Computed values

- LiCuAg2ZrSe4 in P-42m, no. 111: DFT (PBEsol) (remark: doubtful: the cell and its end members may not have kept one structure) energy of mixing from LiAg3ZrSe4 and LiCu3ZrSe4 in the P-43m structure -12.71 meV/atom